Compound	Space group	Theory	Effective mass of electrons [m_e]
LuH$_{2}$Br	R$\bar{3}$m, #166	LDA	0.53
Li$_{2}$ZnBrCl$_{3}$	Cm, #8	SG4	0.43